Q: What does r²SCAN give for inverse perovskite LiBaF3?
A: The share of the lattice thermal conductivity that is tunnelling between modes at 300 K by the Boltzmann equation in r2SCAN is 10 %, the ratio of the best direction's lattice thermal conductivity to the worst's at 300 K by the Boltzmann equation in r2SCAN is 1.00, the lattice thermal conductivity in its worst direction at 300 K by the Boltzmann equation in r2SCAN is 3.23 W/(m K), the mean width of the phonons, as a share of their frequency, at 300 K by the Boltzmann equation in r2SCAN is 4.9 %, the lattice thermal conductivity in its best direction at 300 K by the Boltzmann equation in r2SCAN is 3.23 W/(m K) and the free path beyond which half of the heat is carried at 300 K by the Boltzmann equation in r2SCAN is 5.4 nm.

Task: estimate the Boltzmann equation in r2SCAN result for ZnGa2TiN4 (space group Pc).
Answer: share of the lattice thermal conductivity that is tunnelling between modes at 300 K by the Boltzmann equation in r2SCAN 0.0 %, mean lattice thermal conductivity at 300 K by the Boltzmann equation in r2SCAN 53.96 W/(m K), ratio of the best direction's lattice thermal conductivity to the worst's at 300 K by the Boltzmann equation in r2SCAN 1.10, lattice thermal conductivity in r2SCAN at 300 K in the worst direction 51.70 W/(m K) and mean width of the phonons, as a share of their frequency, at 300 K by the Boltzmann equation in r2SCAN 0.6 %